We ran DFT-r2SCAN on Nb6RuPd (Pm-3) and found that its states at the Fermi level per eV per atom of its element (Nb 4d) is 0.73, its states at the Fermi level per eV per atom of its element (Ru 4d) is 0.26 and its states at the Fermi level per eV per atom of its element (Pd 4d) is 0.51.
We ran r²SCAN+rVV10 on SnSbS2Cl (P21/m) and found that its electron density of states mass is 3.3 m_e, its effective density of conduction states at 300 K is 1.5e+20 per cm³, its distance to the next conduction band is 0.61 eV, its hole mass is 0.46 m_e, its hole density of states mass is 2.5 m_e and its effective density of valence states at 300 K is 9.9e+19 per cm³.
We ran DFT-r2SCAN on monoclinic Al2Cu4Zr3 (C2/m, monoclinic) and found that its unscreened plasma energy of free electrons is 3.00 eV, its least unscreened plasma energy over polarisations is 2.45 eV, its lowest plasmon is 14.23 eV, its plasmonic quality −ε1/ε2 at 633 nm is 0.17, its sunlight absorbed by an opaque piece is 43 % and its daylight through a 10 nm film is 33 %.
We ran r²SCAN + SOC on HfZrSe6 (Pm) and found that its r2SCAN gap with the coupling is 0.49 eV.
When orthorhombic BiY4Te3 (Cmmm, orthorhombic) is calculated with r²SCAN+rVV10, the reflectance (450 nm) is 27 %, the reflectance (550 nm) is 23 %, the reflectance (633 nm) is 19 % and the reflectance (650 nm) is 18 %.
We ran DFT-r2SCAN on K2Dy4Cu4Se9 (C2/m) and found that its mean Bader charge (K) is 0.82 e, its mean Bader charge (Dy) is 1.87 e, its mean Bader charge (Cu) is 0.34 e and its mean Bader charge (Se) is -1.16 e.
When Cs2KLiTe2 (Ibam) is calculated with r²SCAN+rVV10, the electrons per atom (filled shells, Te 5p) is 5.3 and the band centre from the valence band top (filled shells, Te 5p) is -0.61 eV.
We ran DFT-r2SCAN on orthorhombic AuRhNiHf (Pmmm, orthorhombic) and found that its permittivity at 633 nm (ε1) is 17 and its permittivity at 633 nm (ε2) is 38.
When trigonal Au2V4CN (P-3m1, trigonal) is calculated with DFT-r2SCAN, the permittivity at 633 nm (ε1) is 1.2 and the permittivity at 633 nm (ε2) is 35.
When Sr2PtGeN (P21/m) is calculated with DFT-HSE06, the calculated band gap is 0.0 eV.
When triclinic ScPSe2S2 (P-1, triclinic) is calculated with DFT-r2SCAN, the r2SCAN gap without the coupling is 1.62 eV.
We ran r²SCAN+rVV10 on Rb2La2USe6 (C2/m) and found that its nearest neighbours (U–Se) is 2.85 Å, its nearest neighbours (La–Se) is 3.00 Å and its nearest neighbours (Rb–Se) is 3.45 Å.
We ran DFT-r2SCAN on orthorhombic WNb3Ta2 (Cmmm, orthorhombic) and found that its mean Bader charge (Ta) is -0.04 e, its mean Bader charge (Nb) is 0.31 e and its mean Bader charge (W) is -0.85 e.
When orthorhombic PdZnTlF6 (Imma, orthorhombic) is calculated with r²SCAN shifted to the HSE06 gap, the refractive index at long wavelengths is 1.79, the electronic permittivity is 3.19, the refractive index at 589 nm is 1.88, the birefringence at long wavelengths is 0.184, the birefringence at 589 nm is 0.329 and the onset of direct absorption at 1 per μm is 3.17 eV.
We ran DFT-r2SCAN on tetragonal RuMnTaTi (P4mm, tetragonal) and found that its bulk modulus is 237 GPa.
When triclinic Zn(IO3)2·2H2O (P-1, triclinic) is calculated with r²SCAN+rVV10, the nearest neighbours (H–O) is 0.98 Å, the nearest neighbours (I–O) is 1.81 Å and the nearest neighbours (Zn–O) is 2.04 Å.
We ran DFT-r2SCAN on D03 Ta3W (Fm-3m) and found that its colour CIELAB (L*) is 73, its colour CIELAB (a*) is 0.00, its colour CIELAB (b*) is -1 and its colour CIELAB (C*) is 1.
When tetragonal AgCa2Ge2 (P4/mbm, tetragonal) is calculated with DFT-r2SCAN, the interband ε2 (0.5 eV) is 21, the interband ε2 (0.75 eV) is 27, the interband ε2 (1 eV) is 15, the interband ε2 (1.25 eV) is 16, the interband ε2 (1.5 eV) is 22 and the interband ε2 (2 eV) is 13.
We ran r²SCAN+rVV10 on Ba2ZnSi2S7 (C2/c) and found that its nearest neighbours (Si–S) is 2.07 Å, its nearest neighbours (Zn–S) is 2.30 Å and its nearest neighbours (Ba–S) is 3.19 Å.
When monoclinic SrSbAs (Pm, monoclinic) is calculated with r²SCAN+rVV10, the electrons per atom (filled shells, As 4p) is 3.9 and the band centre from the Fermi level (filled shells, As 4p) is -3.04 eV.
When monoclinic BiLa6As2S3 (C2/m, monoclinic) is calculated with r²SCAN+rVV10, the plasma frequency is 3.22 eV, the rms Fermi velocity is 5.31 ×10⁵ m/s, the resistivity times mean free path is 26.5 ×10⁻¹⁶ Ω m², the lowest plasma frequency is 2.90 eV, the highest plasma frequency is 3.63 eV and the resistivity times mean free path along best axis is 22.0 ×10⁻¹⁶ Ω m².
When tetragonal Pd5Ca2Sb2 (P4/mmm, tetragonal) is calculated with DFT-r2SCAN, the states at the Fermi level is 0.34 per eV per atom.
When hexagonal Zn12Pt7Ba2 (P-6, hexagonal) is calculated with DFT-r2SCAN, the electrons per atom (filled shells, Ba 5p) is 6.0, the band centre from the Fermi level (filled shells, Ba 5p) is -13.18 eV, the electrons per atom (filled shells, Pt 5d) is 9.4, the band centre from the Fermi level (filled shells, Pt 5d) is -3.13 eV, the electrons per atom (filled shells, Zn 3d) is 10 and the band centre from the Fermi level (filled shells, Zn 3d) is -7.30 eV.
When triclinic C9H13Cl2CoNS2 (P-1, triclinic) is calculated with r²SCAN+rVV10, the formation energy is -0.2 eV/atom.
We ran r²SCAN+rVV10 on monoclinic Bi3SmS6 (P2_1/m, monoclinic) (remark: 4f levels left out) and found that its calculated least direct gap is 1.61 eV.
We ran DFT-r2SCAN on tetragonal Al2InHf9 (P4/mmm, tetragonal) and found that its mean Bader basin volume (Hf) is 19.8 Å³, its mean Bader basin volume (In) is 26.0 Å³ and its mean Bader basin volume (Al) is 21.5 Å³.
We ran r²SCAN+U+rVV10 on monoclinic MnCoKCl5 (C2/c, monoclinic) and found that its Curie Weiss temperature is -124 K.
We ran r²SCAN+rVV10 on RbCaPS4 (P21/m) and found that its electron mass (along b) is 0.52 m_e, its electron mass (along [101]) is 1.1 m_e and its electron mass (at 18° from [10−1]) is 1.4 m_e.
When tetragonal PdRh9Mo2 (P4/mmm, tetragonal) is calculated with DFT-r2SCAN, the reflectance (450 nm) is 74 %, the reflectance (550 nm) is 74 %, the reflectance (633 nm) is 76 % and the reflectance (650 nm) is 76 %.
We ran DFT-r2SCAN on tetragonal In6Pt4Ba (I-42m, tetragonal) (remark: metallic, and in good metals electrons carry most of the heat) and found that its bulk over shear modulus is 1.94, its longitudinal sound speed is 3.96 km/s, its transverse sound speed is 2.19 km/s, its mean sound speed is 2.44 km/s, its Debye temperature is 255 K and its minimum lattice thermal conductivity is 0.57 W/(m K).
When Ca2Gd2NiMnO8 (Cm) is calculated with r²SCAN+U, the site moments (Ni) is 1.62 μB and the site moments (Mn) is 2.66 μB.
When orthorhombic SnSm2S5 (Pbam, orthorhombic) is calculated with r²SCAN shifted to the HSE06 gap (remark: 4f levels left out), the calculated onset above band gap is 0.32 eV, the onset of direct absorption at 10 per μm is 2.35 eV, the direct absorption at 589 nm is 3.2 per μm and the efficiency of an ideal solar cell 0.5 μm thick by direct absorption is 18.7 %.